DFT results

PBE+D3(BJ) run on CoNiO4 [P2/m] finished: density of states within about 0.2 eV of the Fermi energy = 0.465 states/eV per atom, spin polarization ratio near the Fermi energy = -77.80 %, maximum spin magnetic moment on a single atom = 0.701 Bohr magnetons
DFT (PBE) run on rhombohedral iron palladium (FePd) [No. 166], (11-20)-oriented surface, 4.0 Å film finished: density of states within about 0.2 eV of the Fermi energy = 0.952 states/eV per atom, spin polarization ratio near the Fermi energy = -64.31 %, maximum spin magnetic moment on a single atom = 3.116 Bohr magnetons
DFT (PBEsol) run on tetragonal BaCu2As2 [No. 139], (1 0 1)-oriented surface, 3.9 Å film finished: density of states within about 0.2 eV of the Fermi energy = 0.344 states/eV per atom
DFT-LDA run on tetragonal WNi [No. 123], (1 1 0)-oriented surface, 11.3 Å film finished: density of states within about 0.2 eV of the Fermi energy = 0.921 states/eV per atom
DFT-LDA run on rhombohedral PtNiSe2 [No. 160] finished: density of states within about 0.2 eV of the Fermi energy = 0.578 states/eV per atom, average electron speed at the Fermi level = 5.619 10⁵ m/s
DFT (PBE) run on trigonal Au2Ge2Te5 [No. 164] (remark: doubtful) finished: density of states within about 0.2 eV of the Fermi energy = 0.415 states/eV per atom
optB86b-vdW run on full-Heusler LiIrGa2 finished: density of states within about 0.2 eV of the Fermi energy = 0.396 states/eV per atom, average electron speed at the Fermi level = 8.038 10⁵ m/s
PW91 run on Pt2GeSi [Pmn21], (100) surface, 7.3 Å film finished: density of states within about 0.2 eV of the Fermi energy = 0.411 states/eV per atom
WC run on monoclinic MnFe5 [No. 12], (1 0 0)-oriented surface, 3.4 Å film finished: density of states within about 0.2 eV of the Fermi energy = 1.406 states/eV per atom, spin polarization ratio near the Fermi energy = -0.28 %, maximum spin magnetic moment on a single atom = 2.572 Bohr magnetons
DFT (PBE) run on cubic LuNiZnIn [No. 216], (1 1 0)-oriented surface, 9.1 Å film (remark: doubtful) finished: density of states within about 0.2 eV of the Fermi energy = 0.643 states/eV per atom
DFT (PBE) run on CdI2-type iron dibromide, two-dimensional structure, 3 layers finished: density of states within about 0.2 eV of the Fermi energy = 0.863 states/eV per atom, spin polarization ratio near the Fermi energy = -100 %, maximum spin magnetic moment on a single atom = 3.384 Bohr magnetons
r2SCAN meta-GGA run on trigonal KNaGe7 [No. 156], (11-20)-oriented surface, 12.6 Å film finished: density of states within about 0.2 eV of the Fermi energy = 0.215 states/eV per atom
DFT-LDA run on Fe2CoPd [P4/mmm], (110) surface, 3.9 Å film finished: density of states within about 0.2 eV of the Fermi energy = 0.889 states/eV per atom, spin polarization ratio near the Fermi energy = -62.30 %, maximum spin magnetic moment on a single atom = 2.975 Bohr magnetons
DFT (PBEsol) run on orthorhombic VWSi4 [No. 65], (0 1 0)-oriented surface, 15.6 Å film finished: density of states within about 0.2 eV of the Fermi energy = 0.540 states/eV per atom
PW91 run on orthorhombic CoAuSi2 [No. 31], (0 1 0)-oriented surface, 16.4 Å film finished: density of states within about 0.2 eV of the Fermi energy = 0.388 states/eV per atom
DFT (PBEsol) run on ReCoSi2 [P21] finished: density of states within about 0.2 eV of the Fermi energy = 0.414 states/eV per atom